Computed values

| compound | case | theory | remark | result |
|---|---|---|---|---|
| amorphous HfO2 with 6.7 OH per nm², then modified (OH replaced by F: 6.7 per nm²) | recoil ejection of HfF4 from the surface, kick along the outward normal to the group HfF4 as a whole with ligands that it shared with its neighbours, which has 2 Hf-O and 3 F-Hf bonds to the surface and whose Hf lies 1.90 Å below the highest atom, 1.19 nm² cell at 0 K | DFT-r2SCAN | not checked against measurements; a learned potential made the glass | ΔE for removal of neutral HfF₄ to infinity (all atoms frozen) 12.96 eV |
| initially bare Al(111), then modified (added F: 10.9 per nm²) | recoil ejection of AlF from the surface, kick along the outward normal to the group AlF as a whole with ligands that it shared with its neighbours, which has 6 Al-Al and 1 F-Al bonds to the surface and whose Al lies 4.28 Å below the highest atom, 0.83 nm² cell at 0 K | RPBE on r²SCAN geometries | the same calculation in r2SCAN missed its lab check on differences between elements' cohesive energies | ΔE for removal of neutral AlF to infinity (all atoms frozen) 3.52 eV |
| H/Si(111) (initially one H atop each surface Si) with 3.5 × 10¹⁴ cm⁻² of added HF | recoil ejection of H from the surface, outermost H atom with 1 H-Si bond to the surface, recoil along the outward surface normal, 1.15 nm² cell, 0 K | r²SCAN+rVV10 on r²SCAN geometries | the same calculation in r2SCAN missed its lab check on differences between elements' cohesive energies | neutral H removal energy at frozen geometry 3.87 eV |
| H-terminated Si₀.₅Ge₀.₅(100)-(2×1) (one H per dimer atom) after addition of 3.3 HF per nm² | recoil ejection of H from the surface, primary knock-on atom H, 1.79 Å deeper than the outermost atom, 1 H–Ge bond to the slab, directed along the normal toward vacuum, 1.22 nm² cell, 0 K | r²SCAN+rVV10 on r²SCAN geometries | not checked against measurements | neutral H removal energy at frozen geometry 3.21 eV |
| molybdenum (110) (clean starting surface, added chlorine coverage 1.2 nm⁻²) | recoil ejection of Cl from the surface, outermost Cl atom with 3 Cl-Mo bonds to the surface, recoil along the outward surface normal, 0.84 nm² cell, 0 K | RPBE on r²SCAN geometries | the same calculation in r2SCAN missed its lab check on differences between elements' cohesive energies | neutral Cl removal energy at frozen geometry 3.91 eV |
| initially bare TiN(100), then modified (N replaced by O: 2.8 per nm²) | recoil ejection of TiO from the surface, kick along the outward normal to the group TiO as a whole with ligands that it shared with its neighbours, which has 3 Ti-N, 1 Ti-O and 4 O-Ti bonds to the surface and whose Ti lies 0.22 Å below the highest atom, 0.71 nm² cell at 0 K | r²SCAN+rVV10 on r²SCAN geometries | not checked against measurements | ΔE for removal of neutral TiO to infinity (all atoms frozen) 12.20 eV |
| Ge(100)-2×1 fully covered by H-Ge-Ge-H dimers | recoil ejection of H from the surface, H on top of the slab with 1 H-Ge bond to the surface, kicked 25° off the outward normal along a random unobstructed azimuth, 1.28 nm² lateral cell, 0 K | PBEsol on r²SCAN geometries | the same calculation in r2SCAN missed its lab check on differences between elements' cohesive energies | neutral H removal energy at frozen geometry 3.15 eV |
| α-Al₂O₃(0001), clean to start with, with oxygen replaced by 2 fluorine atoms at 2.9 per nm² | recoil ejection of F from the surface, F recoil perpendicular to and away from the surface, site 0.32 Å below the outermost atom, 2 F–Al surface bonds, cell area 1.37 nm², 0 K | DFT-r2SCAN | not checked against measurements | neutral F removal energy at frozen geometry 7.69 eV |